Simulation summary

CGa₂V₆, (101) surface slab, roughly 9 angstroms thick, using the ordered phase's crystallographic axes, outermost vanadium atoms replaced by tungsten; GAM; mean density of states in a window of roughly ±0.2 eV centred on E_F 0.857 states/eV per atom
CrMoPt₆ in P6̄m2; TM; magnetic moment 0.4 μB/atom
Ba₂O₆SnY in Fm3̄m, sulfur-on-oxygen substitution, site fraction 1/18; r²SCAN; substitutional energy 1.0 eV
MoSe₈Ta₂W in P1, antimony-on-selenium substitution (site 7 of 8), site fraction 1/16; OFR2 (remark: doubtful: the cells may differ in a second way, such as a distortion that only some of them made, so their differences needn't come from the stated change); mean density of states in a window of roughly ±0.4 eV centred on E_F 0.489 states/eV per atom
Ag₄AuIn in P3m1, (112̄0) surface plane, slab thickness = 8.9 Å; LDA; E_vac − E_F 4.4 eV
Ti2Pt2SSe7 in P3m1, neutral S-on-Se antisite (site 4 of 7), 36-atom cell, from the pure elements; PET-OMat-S (machine-learned potential) (remark: doubtful: it includes the strain energy of another functional's geometry); defect formation energy 0.0 eV
SSe₃SnTi in Cm, 2D sheet, 2L; rVV10; cleaving energy 0.4 J/m^2
ordered Sc₀.₅Ga₀.₅N in R3̄m; r²SCAN; ΔE_f -1.2 eV per atom
AuCu I; r2SCAN+SOC (remark: doubtful); average Fermi velocity 9.433 10⁵ m/s
MoO2Cl2 in Cc, neutral Cl vacancy (site 2 of 2), 30-atom cell, from the pure elements; LDA (remark: doubtful: it includes the strain energy of another functional's geometry); defect formation energy 2.1 eV
CrNi₃Pt in C2/m; HSE; mean density of states in a window of roughly ±0.2 eV centred on E_F 0.815 states/eV per atom
PdSbSr in P6₃/mmc, (112̄0) surface plane, slab thickness = 9.0 Å; r²SCAN; mean density of states in a window of roughly ±0.4 eV centred on E_F 0.717 states/eV per atom